DFT results

crystal & system & functional & remark & shift of the vacuum level by the adsorbate (relative to the adsorbate-free surface) [eV] \\
\hline
F/Si(100)-(2×1) (1 ML, one F per dimer atom) & reacted AlMe3 (split into C2H6AlF (with F from the slab, on F) and CH3 (on Si)), adsorbate coverage of 0.85 per nm² & r²SCAN on r²SCAN+rVV10 geometries & other products may be lower & -0.68 \\